Computed values

A missing nitrogen atom next to iron substituting for gallium in gallium nitride (GaN) (charge +3, spin 5/2, about C3v symmetry, nucleus: Ga with 4 N at 1.91 to 2.00 Å and 1 Fe at 2.71 Å, 2.71 Å from the atom with the most spin, mean of 3 alike) was studied in PBEsol on HSE06 geometries (remark: the sign means little, as η is near 1), where its quadrupole coupling eQVzz/h of ⁶⁹Ga equals 21.8 MHz.